Calculated properties

We ran r2SCAN+rVV10 on an isolated Ni adatom on Mo(110) under 3% biaxial compressive strain and found that its nearest Mo neighbor distance at the minimum-energy binding site is 2.38 Å, its adatom height at the lowest-energy site, relative to the outermost atom of the clean surface is 1.80 Å, its Bader charge at the lowest-energy site is -0.37 e and its adatom local spin magnetic moment, magnitude, by Hirshfeld analysis at the energetically most favorable site is 0.00 Bohr magnetons.